Simulation summary

Task: estimate the LDA result for SnGaInZnN4 (Pm, No. 6) (remark: doubtful: it includes the strain energy of another functional's geometry).
Answer: alloy formation enthalpy from the Pmm2 parent compounds ZnGa2SnN4 and ZnIn2SnN4 5.911 meV/atom